First-principles data

Q: What does r2SCAN give for Sc12C5O in C2/m, monoclinic?
A: The elastic stiffness C11 is 215 GPa, the elastic stiffness C12 is 58.3 GPa, the elastic stiffness C13 is 22.5 GPa, the elastic stiffness C22 is 216 GPa, the elastic stiffness C23 is 22.6 GPa and the elastic stiffness C33 is 163 GPa.

Task: estimate the r2SCAN+rVV10 result for C14H16N2O6Zn in P2_1/c, monoclinic.
Answer: modulus of rigidity (G) 8.8 GPa, elastic modulus (E) 23.3 GPa, Poisson's coefficient ν 0.33, density ρ 1.78 g/cm3, incompressibility K 18.5 GPa and universal anisotropy factor AU 1.6

Q: What does r2SCAN give for FeNi9Ga2 in P4/mmm, tetragonal?
A: The local magnetic moment on Fe is 3.19 Bohr magnetons and the local magnetic moment on Ga is -0.03 Bohr magnetons.

Q: What does r2SCAN+rVV10 give for Y4BiSe3 in Cmmm, orthorhombic?
A: The ⟨q_Bader⟩(Y) is 1.69 e, the ⟨q_Bader⟩(Bi) is -1.74 e and the ⟨q_Bader⟩(Se) is -1.67 e.